[optB88-vdW//rev-vdW-DF2] reaction AlH(Cp)* → Al(Cp)* + H* on Al-terminated D023-ZrAl3(110) (remark: this method puts whole depositions too far uphill): reaction energy (each species adsorbed separately) = 0.09 eV
[LAK with a full core hole on r2SCAN geometries] amorphous In-Ga oxide (In:Ga = 3:1), O atom (neighbours Ga at 1.93 Å (which has 6 O), Ga at 1.98 Å (5 O), In at 2.24 Å (6 O), In at 2.27 Å (6 O)), defect-free, quenched sample 8, 1 eV broadening, energy scale calibrated to ZnO's measured peak (remark: not checked against measurements; a learned potential made the glass): peak cross-section of the O K-edge absorption (1st of 3 peaks) = 1.08 Mb, peak cross-section of the O K-edge absorption (2nd of 3 peaks) = 0.76 Mb, peak cross-section of the O K-edge absorption (3rd of 3 peaks) = 0.80 Mb
[ωB97M-V/SMD//B3LYP-D4 with 12 explicit outer waters plus a DLPNO-CCSD(T) correction found without them] [Au(C₂H₉N₂)(OH)]⁺(aq) = [Au(C₂H₈N₂)(OH)](aq) + H⁺(aq), ligand, in any protonation state: ethylenediamine (remark: the same calculation in ωB97M-V/SMD missed its lab check; the method's mean absolute error on like measurements is 1.9 log units): pKa at 25 °C = 10.4
[PBE0-D3(BJ)//ωB97X-D3(BJ)] gas-phase ligand exchange between BHBr₂ and SiH₄ to form BH₂Br and SiH₃Br (remark: not checked against measurements): activation enthalpy at 298 K (from separated reactants, singlet path) = 53.1 kJ/mol
[rev-vdW-DF2] adsorbed RuCl₂(CO)₃ on Ru(0001) with preadsorbed B at 23.6 atoms/nm², 1.02 nm² cell (remark: this method missed its lab check on clean surfaces; the surface itself rearranges; an adsorbed state may be short-lived; it may split as it lands; the layer has a lower arrangement that the search missed; the search may have missed a lower arrangement of the layer): change in adsorption energy from the clean surface (positive if weaker) = 2.23 eV
[harmonic transition-state theory on r2SCAN+rVV10//rev-vdW-DF2] dissociation step *Ru(C₂H₄)F₄ → *RuF₄ + *C₂H₄ on the (110) facet of RuAl terminated by both Al and Ru (remark: the same calculation in rev-vdW-DF2 missed its lab check on barriers; the energy of spin polarization is rev-vdW-DF2's; only an estimate, as no saddle converged; the slab's lower magnetic state isn't used): log10 of the forward rate constant in s⁻¹ (200 °C) = 5.9, log10 of the forward rate constant in s⁻¹ (300 °C) = 7.3, log10 of the forward rate constant in s⁻¹ (400 °C) = 8.2, log10 of the backward rate constant in s⁻¹ (300 °C, per site at unit coverages) = 2.9
[r2SCAN ΔSCF on r2SCAN+rVV10 geometries] (101)-oriented α-cristobalite SiO₂ with a single-silanol surface concentration of 4.9 × 10¹⁴ cm⁻², C atom (bonded to 3 H and C; one of 10 alike) of intact adsorbed Sr(C5Me5)2, coverage 0.61 per nm² (remark: its lab check passed, but had no case like this; at best metastable, as a reacted form is lower): core-level C 1s binding energy (from the vacuum level of the adsorbate-free surface, calibrated to one measured line) = 289.12 eV
[ωB97X-D3(BJ)] an intermediate of the gas-phase ligand exchange Ti(CH3)3I + Al(CH3)3 → Ti(CH3)4 + Al(CH3)2I, singlet, with both the old and the new bonds, off the path: entropy at 298 K and 1 bar relative to the separated reactants = -204.7 J/(mol K), Ti-Al distance (additional bond between the two reactants) = 2.77 Å, Ti-Al Mayer bond order (additional bond between the two reactants) = 0.19, Ti-C distance (additional bond between the two reactants) = 2.81 Å, Ti-C Mayer bond order (additional bond between the two reactants) = 0.19, total Hirshfeld charge on the first reactant's atoms = 0.00 e
[r2SCAN] amorphous InGaO_x (In/Ga = 1/2), O atom (bonded to 1 In and 2 Ga; 3.53 Å from the defect) at interstitial H (charge -1; as H on metal; nearest metals Ga at 1.8 Å, In at 2.1 Å, In at 2.4 Å, In at 3.3 Å and Ga at 3.5 Å) (remark: such values missed their lab check; a learned potential made the glass; usually not the lowest form at this charge; includes a lasting rearrangement of the glass): quadrupole coupling C_Q of ¹⁷O = 5.28 MHz, field-gradient asymmetry η = 0.58
[PBEsol on HSE06 geometries] wurtzite GaN in P63mc, interstitial Pt, charge +3, spin 1/2, about C1 symmetry, nucleus: Ga with 4 N at 1.89 to 1.99 Å and 1 Ga at 2.73 Å, 3.94 Å from the atom with the most spin (remark: this charge is never the stable one; the isotropic part lacks core polarization): isotropic ⁶⁹Ga hyperfine coupling a = 27.2 MHz, axial ⁶⁹Ga hyperfine coupling b (A∥ = a + 2b) = 7.83 MHz
[r2SCAN on r2SCAN+rVV10 geometries] Na₂Si₂O₅ in non-crystalline form, reaction Na-O + H2 → Na-H + H-O of one molecule with one Na-O bond, at one 2.41 Å bond picked for a low transition state, with the attacked Na bonded to 4 O, and the leaving O to 1 Si and 4 Na at angles of 76°, 89°, 112° and 137° to the bond (remark: not checked against measurements; a learned potential made the glass; the search is unsure in glasses with a metal): energy of the molecule beside the bond before it reacts (relative to the free gas and the empty glass) = 0.21 eV
[r2SCAN with semicore states] amorphous In-Ga-Zn-O (In:Ga:Zn = 5:1:6), In atom (bonded to 5 O at 2.05 to 2.40 Å), defect-free, quenched sample 7 (remark: such values missed their lab check, which had only other elements; a learned potential made the glass): quadrupole coupling C_Q of ¹¹⁵In = -179 MHz